Relaxed structures from a DFT study of randomly placed Hf atoms on Cu sites in Cu (Fm-3m); 12.0 per 100 lattice sites

They can include metastable forms, forms that only their symmetry keeps from distorting, and reference structures, such as a clean host or a free molecule. Many lattices were held, and may come from another functional. Learned potentials proposed many of the starting structures, and made any amorphous part.

A periodic cell (183 Cu and 25 Hf atoms), relaxed in PBEsol with the lattice free:
208
Lattice="3.6167 -9.3059 9.2736 3.641 -7.4226 -11.116 12.7237 5.5888 -0.0211" pbc="T T T"
Cu 3.744 -7.446 -10.996
Cu 16.193 -3.692 -9.264
Cu 9.065 -3.599 -9.28
Cu 14.368 -1.832 -9.266
Cu 5.384 -7.345 -9.196
Hf 7.378 -5.65 -9.213
Cu 10.802 -5.624 -9.215
Cu 12.738 -3.814 -9.181
Hf 5.464 -9.384 -7.608
Cu 16.201 -1.837 -7.501
Cu 14.507 0.051 -7.53
Cu 7.405 -7.549 -7.392
Cu 10.917 -7.483 -7.383
Cu 16.252 -5.67 -7.425
Cu 14.537 -3.767 -7.423
Cu 9.142 -5.688 -7.273
Cu 12.777 -5.653 -7.313
Cu 5.434 -5.506 -7.323
Hf 10.9 -3.777 -7.305
Cu 7.33 -3.654 -7.326
Cu 12.843 -1.868 -7.334
Cu 9.113 -11.131 -5.603
Cu 10.904 -9.289 -5.632
Hf 5.415 -7.543 -5.577
Cu 9.116 -7.519 -5.591
Cu 12.686 -7.495 -5.59
Cu 16.249 -7.47 -5.571
Cu 3.509 -5.587 -5.643
Cu 7.333 -5.544 -5.643
Cu 16.216 -3.813 -5.562
Cu 5.38 -3.655 -5.607
Cu 12.89 -3.75 -5.557
Cu 14.601 -1.851 -5.559
Cu 11.02 -1.84 -5.584
Cu 12.799 -0.069 -5.63
Hf 5.484 -11.238 -5.518
Cu 7.39 -9.349 -5.491
Cu 10.924 -5.721 -5.533
Cu 14.513 -5.645 -5.547
Cu 7.211 -1.852 -5.48
Cu 9.062 -3.687 -5.442
Cu 11.042 -3.767 -3.912
Cu 10.933 -11.071 -3.771
Cu 9.218 -9.276 -3.768
Cu 12.634 -9.238 -3.753
Cu 14.421 -7.431 -3.784
Cu 9.129 -5.688 -3.838
Cu 12.665 -5.627 -3.803
Cu 7.258 -3.712 -3.789
Cu 9.285 -1.85 -3.774
Cu 12.74 -1.889 -3.781
Cu 5.25 -1.816 -3.798
Cu 11.143 0.059 -3.83
Cu 9.204 -12.928 -3.682
Cu 7.404 -11.188 -3.734
Cu 14.311 -11.038 -3.718
Cu 16.297 -9.042 -3.72
Cu 10.908 -7.48 -3.718
Cu 7.413 -7.421 -3.736
Cu 18.167 -7.364 -3.664
Hf 5.401 -5.587 -3.744
Cu 16.254 -5.648 -3.689
Cu 3.541 -3.667 -3.705
Cu 14.485 -3.734 -3.718
Cu 14.507 -0.032 -3.714
Cu 12.782 1.873 -3.701
Cu 5.339 -9.345 -3.642
Cu 3.476 -7.514 -3.588
Cu 16.306 -11.068 -2.276
Hf 14.5 -13.118 -1.988
Cu 14.535 -9.159 -1.979
Hf 7.238 -1.664 -2.041
Hf 9.257 0.309 -2.014
Cu 7.268 -12.777 -1.911
Cu 9.247 -11.082 -1.942
Cu 12.646 -11.001 -1.872
Hf 7.314 -9.274 -1.88
Cu 5.414 -7.438 -1.87
Cu 11.091 -5.724 -1.863
Hf 9.229 -3.9 -1.946
Cu 16.332 -3.76 -1.896
Cu 12.523 -3.679 -1.86
Cu 14.352 -1.966 -1.875
Cu 10.96 -1.781 -1.904
Cu 12.763 -0.034 -1.88
Cu 11.247 1.907 -1.888
Cu 8.941 -14.805 -1.785
Cu 10.987 -12.955 -1.848
Cu 5.362 -11.177 -1.845
Cu 10.865 -9.258 -1.829
Hf 18.262 -9.24 -1.834
Cu 12.657 -7.589 -1.832
Cu 16.322 -7.365 -1.784
Cu 9.205 -7.35 -1.814
Cu 7.299 -5.715 -1.776
Cu 3.426 -5.579 -1.831
Hf 14.358 -5.567 -1.808
Cu 1.771 -3.753 -1.804
Cu 5.126 -0.12 -1.804
Cu 12.915 3.764 -1.791
Hf 5.374 -3.702 -1.682
Cu 3.425 -1.894 -1.748
Hf 14.68 -10.935 -0.076
Cu 5.388 1.709 -0.086
Hf 10.839 3.752 -0.078
Hf 9.047 -12.847 -0.029
Cu 10.989 -11.054 0.013
Cu 5.422 -9.278 -0.004
Cu 9.144 -9.301 0.022
Cu 16.421 -9.059 0.014
Hf 3.521 -7.458 -0.018
Cu 14.473 -7.476 0.021
Cu 7.294 -7.421 0.05
Cu 5.481 -5.658 0.031
Cu 16.343 -5.473 -0.003
Cu 12.62 -1.872 0.027
Cu 14.371 -0.039 0.004
Cu 11.074 0.121 0.026
Cu 7.278 -14.85 0.142
Cu 5.523 -12.869 0.07
Cu 7.197 -11.05 0.061
Cu 12.67 -9.179 0.103
Cu 10.877 -7.42 0.086
Cu 9.15 -5.619 0.105
Cu 12.608 -5.615 0.119
Cu 3.472 -3.796 0.107
Cu 7.374 -3.761 0.08
Cu 10.964 -3.801 0.114
Cu 14.361 -3.705 0.062
Cu 5.494 -1.793 0.087
Cu 3.564 -0.121 0.096
Cu 7.236 0.043 0.083
Cu 12.806 1.899 0.068
Cu 1.795 -1.904 0.228
Hf 9.216 -1.783 0.179
Cu 9.092 1.723 0.185
Cu 16.309 -7.29 1.713
Cu 5.407 -11.034 1.815
Cu 7.287 -9.274 1.758
Cu 10.841 -9.307 1.83
Cu 5.439 -7.461 1.812
Cu 9.048 -7.452 1.842
Cu 3.648 -5.567 1.842
Cu 7.247 -5.576 1.803
Cu 14.533 -5.519 1.761
Cu 5.47 -3.775 1.751
Cu 3.765 -1.925 1.791
Cu 7.251 -12.957 1.89
Cu 12.665 -11.156 1.856
Cu 9.082 -11.091 1.905
Cu 14.695 -9.218 1.881
Cu 12.76 -7.354 1.855
Cu 1.762 -3.919 1.882
Cu 9.132 -3.786 1.917
Cu 12.71 -3.683 1.912
Cu 16.314 -3.7 1.865
Cu 7.237 -1.914 1.921
Cu 14.43 -1.832 1.879
Cu 5.549 -0.102 1.926
Cu 12.689 -0.016 1.901
Cu 10.902 1.796 1.917
Cu 10.894 -5.561 1.974
Cu 11.031 -1.834 2.008
Cu 9.071 0.066 2.016
Cu 7.186 -7.468 3.511
Cu 10.818 -7.433 3.53
Cu 7.218 -11.076 3.63
Cu 5.488 -9.268 3.571
Cu 9.035 -9.321 3.613
Hf 12.771 -9.28 3.638
Cu 3.675 -7.358 3.597
Cu 14.726 -7.352 3.627
Hf 18.069 -7.375 3.63
Cu 5.521 -5.594 3.617
Cu 8.925 -5.593 3.623
Cu 12.846 -5.496 3.614
Cu 16.293 -5.46 3.631
Cu 3.76 -3.817 3.648
Cu 7.231 -3.704 3.636
Cu 14.548 -3.602 3.646
Cu 9.072 -1.888 3.634
Cu 14.581 -0.025 3.643
Cu 10.929 -3.656 3.683
Cu 5.444 -1.953 3.691
Cu 12.765 -1.791 3.777
Cu 10.878 -0.074 3.756
Cu 12.893 -7.283 5.268
Cu 10.841 -9.145 5.377
Hf 3.759 -9.171 5.529
Cu 5.679 -7.331 5.537
Cu 3.839 -5.635 5.49
Hf 10.815 -5.624 5.476
Cu 7.228 -5.408 5.479
Cu 9.013 -3.649 5.467
Cu 10.802 -1.882 5.529
Cu 5.396 -11.23 5.619
Cu 6.984 -9.454 5.575
Hf 8.74 -7.571 5.56
Cu 14.677 -5.583 5.594
Cu 14.616 -1.633 5.584
Hf 12.842 -3.653 5.731
Cu 12.733 -6.023 7.316
Cu 10.656 -7.648 7.37
Cu 3.777 -7.239 7.386
Cu 8.869 -5.55 7.353
Cu 14.787 -3.617 7.435
Cu 5.441 -9.252 7.575
Cu 7.086 -7.442 7.636

A periodic cell (183 Cu and 25 Hf atoms), relaxed in PBEsol with the lattice free:
208
Lattice="3.7014 -7.3627 -11.0327 -11.1227 3.6773 -7.3586 7.4022 11.0231 -3.6638" pbc="T T T"
Cu -1.87 3.755 -20.299
Cu -0.016 5.513 -20.235
Cu -1.984 1.904 -18.545
Cu -5.411 -1.727 -18.414
Cu -3.683 3.68 -18.431
Cu -0.102 3.754 -18.438
Cu -1.914 5.442 -18.355
Cu 1.768 5.49 -18.39
Cu -3.601 0.003 -18.349
Cu 5.453 5.514 -18.296
Cu 0.032 7.336 -18.344
Cu -1.869 7.307 -16.653
Hf -0.259 1.809 -16.641
Cu 3.756 1.765 -16.594
Cu 1.744 3.629 -16.576
Cu -0.076 5.498 -16.619
Cu -0.02 9.167 -16.576
Cu -5.592 -3.702 -16.458
Cu -7.33 -1.809 -16.466
Cu -3.795 -1.841 -16.492
Cu -1.991 -0.149 -16.489
Cu -5.465 -0.006 -16.549
Cu -3.602 1.805 -16.539
Cu -2.03 3.767 -16.518
Hf 3.613 5.5 -16.466
Cu -3.742 5.575 -16.543
Cu 1.74 7.363 -16.503
Cu 5.514 3.652 -16.429
Cu -0.092 -0.109 -14.788
Cu -7.31 0.042 -14.772
Cu -5.459 1.776 -14.769
Cu -1.729 9.015 -14.771
Cu 1.716 9.18 -14.772
Cu -3.796 -3.666 -14.707
Cu 1.84 -1.987 -14.694
Cu -1.964 -1.902 -14.666
Cu -5.586 -1.844 -14.675
Cu -3.765 -0.069 -14.676
Cu 3.923 0.002 -14.677
Cu 5.591 1.822 -14.725
Cu -3.769 3.69 -14.718
Cu 7.384 3.727 -14.717
Cu 1.76 5.528 -14.723
Cu -5.441 5.587 -14.726
Cu -2.097 5.672 -14.701
Cu -0.087 7.199 -14.733
Cu -3.741 7.507 -14.701
Cu 3.666 7.464 -14.701
Cu -0.076 -3.766 -14.646
Cu -2.045 1.8 -14.598
Hf 1.939 1.817 -14.619
Cu 3.811 3.635 -14.605
Cu 5.634 5.563 -14.646
Hf -0.235 3.858 -14.496
Cu 3.758 5.544 -13.083
Cu -9.024 0.11 -12.959
Cu -0.155 1.569 -12.981
Cu 1.805 -3.806 -12.877
Hf 3.802 -2.02 -12.889
Cu -3.791 -1.923 -12.903
Cu 1.971 -0.152 -12.906
Cu -2.036 -0.074 -12.9
Cu -5.617 -0.042 -12.921
Cu -7.325 1.832 -12.913
Cu 7.359 1.784 -12.881
Cu 5.653 3.614 -12.929
Cu -5.475 3.677 -12.87
Cu 1.904 3.922 -12.868
Cu -3.833 5.638 -12.902
Cu 5.509 7.49 -12.93
Cu -0.159 9.196 -12.884
Cu -0.082 -5.457 -12.822
Cu -1.895 -3.687 -12.826
Hf 0.004 -1.865 -12.81
Cu 5.637 -0.077 -12.798
Cu 3.959 1.71 -12.835
Cu -3.855 1.785 -12.842
Cu -2.218 3.713 -12.809
Cu 7.364 5.578 -12.813
Cu -1.917 7.366 -12.842
Hf 1.781 7.355 -12.786
Cu -5.511 7.491 -12.848
Cu -3.614 9.142 -12.803
Cu -1.841 11.005 -12.802
Hf 9.195 3.731 -12.727
Cu -0.175 5.65 -12.593
Cu -0.203 3.511 -11.438
Cu -1.985 1.758 -11.162
Hf 1.886 1.832 -11.219
Cu -7.485 -0.069 -11.061
Cu -3.826 -0.108 -11.15
Cu -5.656 1.738 -11.123
Cu -9.135 1.9 -11.073
Cu 3.846 3.516 -11.138
Cu -7.273 3.658 -11.118
Cu -5.561 5.572 -11.087
Cu -2.156 5.561 -11.083
Cu 3.81 7.653 -11.101
Cu 1.757 9.37 -11.059
Cu 1.83 -5.423 -10.998
Cu 3.791 -3.815 -10.969
Cu 1.947 -1.891 -10.951
Cu 5.709 -1.89 -10.957
Cu -1.95 -1.812 -11.047
Cu 3.844 -0.07 -10.954
Cu -0.107 0.022 -11.042
Cu 5.626 1.773 -10.995
Cu 7.288 3.581 -10.998
Cu -3.867 3.684 -11.047
Cu 2.316 5.441 -10.995
Hf 5.388 5.515 -11.026
Cu -3.754 7.406 -10.958
Hf 7.456 7.528 -10.979
Cu -0.192 7.584 -10.979
Cu -1.804 12.754 -10.972
Cu 0.01 -3.675 -10.916
Cu 9.335 5.604 -10.927
Cu -1.961 9.226 -10.932
Cu -0.109 10.942 -10.934
Cu -3.618 11.025 -10.91
Cu -5.502 9.165 -10.838
Hf -0.011 5.354 -9.595
Cu 3.851 -1.928 -9.273
Cu -3.78 -1.729 -9.286
Cu 0.025 -1.739 -9.311
Cu -5.722 -0.121 -9.305
Cu 1.904 -0.031 -9.26
Cu 5.734 -0.024 -9.252
Cu -7.398 1.72 -9.25
Cu -9.062 3.61 -9.284
Cu -5.637 3.664 -9.292
Cu -2.048 3.681 -9.33
Cu 7.451 5.349 -9.3
Cu -3.897 5.485 -9.279
Hf 1.976 7.485 -9.259
Cu 1.959 -3.702 -9.203
Cu -1.885 -0.087 -9.219
Hf -3.839 1.744 -9.234
Hf -0.088 1.911 -9.188
Cu 3.775 1.875 -9.239
Cu -7.247 5.556 -9.194
Cu -5.573 7.351 -9.165
Cu -7.41 9.204 -9.193
Cu 3.672 9.459 -9.18
Cu 5.528 3.61 -9.136
Cu 1.987 3.666 -9.115
Cu -1.956 7.341 -9.132
Cu 5.413 7.43 -9.132
Cu -0.128 9.14 -9.103
Cu -3.717 9.233 -9.076
Cu 1.647 10.911 -9.061
Cu -1.87 11.011 -9.075
Cu 3.712 5.424 -8.981
Cu -0.046 12.77 -9.04
Cu -2.174 5.387 -7.572
Cu 2.024 -1.831 -7.467
Hf -10.955 3.775 -7.485
Cu 0.068 7.168 -7.458
Hf 7.602 7.217 -7.513
Cu -1.837 -1.713 -7.362
Cu -3.762 -0.099 -7.43
Cu 0.151 -0.097 -7.397
Hf 3.848 0.031 -7.426
Cu -3.957 3.662 -7.356
Cu 5.532 5.499 -7.39
Cu -3.832 7.305 -7.443
Hf 5.53 9.442 -7.37
Cu -5.709 1.583 -7.347
Cu -1.946 1.876 -7.35
Cu 1.883 1.862 -7.29
Hf -7.373 3.619 -7.303
Cu 3.773 3.597 -7.303
Cu -5.57 5.543 -7.315
Cu 1.937 5.551 -7.288
Cu 3.765 7.402 -7.259
Cu -1.86 9.155 -7.31
Cu -0.052 10.929 -7.27
Cu 1.905 9.225 -7.247
Hf -0.108 3.849 -7.066
Cu 3.518 11.115 -7.127
Cu -1.741 0.058 -5.705
Cu 0.01 1.689 -5.577
Hf -1.793 7.046 -5.642
Cu 1.967 -0.019 -5.533
Hf -3.824 1.702 -5.521
Cu 3.899 1.904 -5.528
Cu -2.112 3.729 -5.452
Cu 2.03 3.688 -5.527
Cu -3.898 5.44 -5.484
Cu 3.704 5.466 -5.518
Cu 1.944 7.386 -5.537
Cu 7.533 9.122 -5.523
Cu 0.163 -1.647 -5.448
Cu -5.651 3.667 -5.351
Cu 3.692 9.222 -5.384
Cu 5.476 11.182 -5.404
Cu 0.317 5.581 -5.254
Hf 5.586 7.271 -5.33
Cu -0.102 3.578 -3.941
Cu -1.829 1.714 -3.685
Hf 1.985 1.897 -3.689
Cu 3.88 3.74 -3.662
Cu 5.549 9.294 -3.664
Cu 2.057 5.414 -3.641
Cu 3.622 7.332 -3.592
Cu 0.134 0.056 -3.505
Cu 0.037 2.043 -1.909
Cu 2.088 3.674 -1.744

A periodic cell (183 Cu and 25 Hf atoms), relaxed in PBEsol with the lattice free:
208
Lattice="0.0533 7.421 10.9427 -0.0788 -11.1483 7.3061 14.822 0.1054 0.0007" pbc="T T T"
Cu 3.805 -0.043 0.076
Cu 7.426 0.032 0.09
Hf 11.127 -1.599 1.726
Cu 3.798 -1.813 1.832
Cu 14.797 -1.325 1.779
Cu 1.919 0.072 1.845
Cu 12.971 0.324 1.79
Cu 5.607 0 1.926
Cu 9.258 0.206 1.898
Hf 7.537 -1.895 2.014
Hf 14.683 -3.447 3.227
Cu 1.921 -1.784 3.539
Cu 3.646 -3.669 3.62
Cu 13.023 -1.296 3.646
Cu 5.533 -5.447 3.736
Cu 11.552 -3.264 3.68
Cu 5.46 -1.835 3.71
Cu 3.739 -0.003 3.665
Cu 0.109 0.127 3.707
Cu 7.445 0.214 3.675
Cu 5.585 1.844 3.718
Cu 9.274 1.967 3.719
Cu 12.974 1.971 3.692
Cu 9.453 -1.654 3.777
Cu 11.112 0.287 3.755
Cu 1.931 1.811 3.759
Cu 7.401 -3.806 3.89
Cu 9.028 -5.801 3.998
Cu 9.506 -3.63 5.172
Cu 7.423 -1.7 5.225
Cu 12.78 -7.418 5.324
Hf 0.013 -5.492 5.326
Cu 1.918 -3.607 5.418
Cu 5.37 -3.645 5.401
Cu 1.942 0.007 5.449
Cu 5.585 0.022 5.409
Cu 3.801 1.837 5.45
Cu 1.794 3.642 5.428
Cu 1.786 -7.511 5.462
Cu 11.062 -5.56 5.459
Cu 3.598 -5.47 5.482
Cu 3.653 -1.769 5.484
Cu 11.285 -1.64 5.482
Cu 9.249 0.195 5.463
Cu 12.999 0.299 5.542
Cu 7.42 1.929 5.529
Cu 14.809 1.986 5.481
Cu 9.249 3.751 5.536
Cu 9.126 -7.581 5.595
Cu 7.226 -5.742 5.586
Cu 12.906 -3.61 5.617
Hf -0.009 -1.825 5.568
Cu 11.123 2.081 5.552
Cu 5.55 -7.524 5.727
Hf 7.446 -3.596 7.013
Cu 9.261 -1.743 7.049
Cu 3.569 -7.409 7.118
Cu 9.237 -5.617 7.115
Cu 7.365 -0.032 7.127
Cu 12.772 -9.279 7.212
Cu 5.402 -5.495 7.232
Cu 12.805 -5.527 7.219
Cu 10.958 -3.652 7.158
Cu 3.669 -3.605 7.241
Cu 5.534 -1.788 7.159
Cu 3.879 0.073 7.25
Cu -0.071 -10.931 7.263
Cu 1.898 -9.351 7.313
Cu 5.507 -9.431 7.35
Cu 9.183 -9.317 7.336
Cu 7.404 -7.532 7.345
Cu 11.066 -7.456 7.263
Hf 14.613 -7.469 7.273
Cu 1.869 -5.533 7.297
Cu 5.635 1.857 7.253
Cu 9.198 2.002 7.304
Cu 13.05 2.146 7.319
Cu 0.065 3.765 7.304
Hf 3.856 3.845 7.28
Cu 7.381 3.773 7.306
Cu 11.118 3.878 7.325
Cu -0.017 -3.791 7.379
Cu 12.923 -1.824 7.436
Cu 1.917 -1.628 7.364
Hf 11.11 0.149 7.371
Cu 14.766 0.169 7.384
Hf 1.873 1.755 7.426
Cu 8.936 0.031 8.921
Cu 1.808 -3.722 8.987
Cu 12.91 -3.723 9.006
Cu 10.936 -2.037 8.961
Cu 0.055 -1.878 9.046
Cu 7.274 -1.817 9.039
Cu 11.207 2.157 9.048
Cu 7.317 -9.253 9.146
Cu 11.056 -9.237 9.107
Cu 9.237 -7.574 9.143
Hf 5.297 -7.457 9.124
Hf 10.954 -5.521 9.136
Cu 14.679 -5.505 9.132
Cu 3.726 -5.338 9.13
Cu 5.611 -3.701 9.078
Cu 9.124 -3.589 9.111
Cu 5.695 0.108 9.055
Cu 13.081 0.138 9.05
Cu 7.394 1.955 9.051
Cu 9.219 3.757 9.089
Cu 14.831 5.614 9.098
Cu 3.678 -9.462 9.184
Cu -0.021 -9.324 9.227
Hf 1.962 -7.448 9.205
Cu 12.86 -7.441 9.215
Hf 7.507 -5.616 9.158
Hf 3.776 -1.773 9.199
Cu 3.897 1.858 9.172
Cu 5.745 3.793 9.18
Cu 1.957 3.972 9.197
Cu 12.884 4.018 9.233
Cu 7.469 5.598 9.179
Cu 3.926 5.659 9.189
Cu 11.075 5.654 9.212
Cu 1.821 -0.011 9.476
Hf 14.668 2.205 9.501
Cu 10.981 0.07 10.219
Hf 12.735 -1.826 10.838
Cu 9.228 1.759 10.774
Cu 10.969 3.742 10.829
Cu 14.635 -3.648 10.853
Cu 1.746 -2.194 10.932
Cu 14.678 -0.083 10.902
Cu 7.299 0.197 10.915
Cu 2.101 2.074 10.859
Cu 3.896 3.837 10.877
Cu 9.245 5.594 10.898
Cu 13.118 5.88 10.886
Cu 7.387 -7.482 11.009
Cu 11.04 -7.451 10.984
Cu 14.73 -7.336 10.961
Cu 5.522 -5.529 11.03
Cu 12.905 -5.513 10.971
Cu 7.328 -3.662 10.977
Cu 3.899 -3.638 11.029
Cu 5.725 -1.769 11.007
Hf 9.161 -1.671 10.996
Cu 3.995 0.139 11.01
Cu 5.642 2.026 10.965
Cu 7.547 3.677 10.992
Cu 5.713 5.587 11.003
Cu 9.2 -5.596 11.148
Hf 1.865 -5.339 11.134
Cu 10.927 -3.721 11.111
Cu 12.656 1.663 11.106
Cu 1.983 5.684 11.069
Cu 3.691 -7.366 11.242
Cu 0.137 4.07 11.183
Cu 12.835 3.775 12.341
Cu 14.786 1.962 12.446
Hf 1.837 -0.038 12.503
Cu 10.882 0.841 12.451
Cu 5.647 -7.379 12.743
Cu 11.081 -5.642 12.749
Cu 12.894 -3.745 12.745
Cu 3.841 -1.858 12.723
Cu 2.12 3.75 12.652
Cu 12.918 -7.339 12.769
Cu 7.356 -5.565 12.793
Cu 14.653 -5.497 12.792
Cu 5.658 -3.681 12.83
Cu 9.06 -3.719 12.808
Cu 14.797 -1.989 12.788
Cu 13.171 -0.191 12.803
Cu 5.686 0.054 12.785
Cu 3.864 1.934 12.763
Cu 5.562 3.774 12.834
Cu 3.84 -5.367 12.874
Cu 7.297 -1.867 12.905
Cu 11.011 -1.713 12.861
Cu 7.295 2.028 12.867
Cu 1.975 -3.563 13.018
Cu 8.746 0.114 12.98
Hf 9.683 3.219 13.047
Hf 12.592 1.843 14.208
Cu 1.765 -5.61 14.407
Cu 1.939 1.891 14.408
Cu 14.69 -3.729 14.532
Cu 0.048 -0.037 14.532
Cu 9.143 -5.622 14.623
Cu 12.901 -5.571 14.637
Cu 5.669 -5.48 14.647
Cu 3.865 -3.683 14.646
Hf 10.998 -3.718 14.591
Cu 1.886 -1.771 14.605
Cu 9.067 -1.825 14.647
Cu 12.91 -1.829 14.561
Cu 7.441 -3.746 14.666
Cu 5.626 -1.983 14.718
Cu 10.849 -0.096 14.69
Hf 3.889 -0.009 14.693
Cu 7.153 -0.04 14.767
Cu 14.742 -1.789 16.226
Hf 1.838 -3.801 16.33
Cu 12.994 -3.624 16.38
Cu 11.034 -1.804 16.4
Cu 5.63 -3.761 16.494
Cu 9.129 -3.696 16.487
Cu 3.796 -1.966 16.518
Cu 7.369 -1.913 16.499
Cu 11.043 -3.57 18.092
